Simulation summary

Compound	Method	Resistance per square [Ω/sq]	Active doping level at the surface [10¹⁹ cm⁻³]
40 nm Si layer doped with 4×10²⁰ cm⁻³ P on a substrate doped with 3×10¹⁷ cm⁻³ B after annealing at 1200 °C for 0.001 s	PBEsol	129	32.5